Simulation summary

Q: What does r2SCAN give for the (100) surface plane of tetragonal CaLa2ThN4 (space group I4/mmm, no. 139) (d_slab = 10.2 Å)?
A: The ionization potential is 2.77 eV.

Task: estimate the HSE06 result for a slab model of the (11-20) surface of YbHg2 (approx. thickness 10 Å, Mg instead of the outermost Hg).
Answer: vacuum work function 3.73 eV